First-principles data

Task: estimate the PBEsol result for monoclinic ordered AgAl0.75Ga0.25Te2 in Cm (uniaxial strain ∥ [001]: -1.5%).
Answer: density of states within about 0.4 eV of the Fermi energy 0.104 states/eV per atom, energy relative to the unstrained structure 1.010 meV per atom and uniaxial stress (+ tensile, − compressive) -0.698 GPa

Q: What does PBEsol give for tetragonal Pb4VTaNb2Sb4 in I4mm?
A: The theoretical band gap is 0.00 eV.

Task: estimate the MACE-MPA-0 (machine-learned potential) result for Ga5P4As in R-3m.
Answer: enthalpy of formation -0.08 eV/atom

Q: What does HSE06 give for rhombohedral Sn2RbCsO3 in R-3m?
A: The theoretical direct band gap is 1.832 eV and the harmonic mean of the directional hole effective masses is 0.272 m0.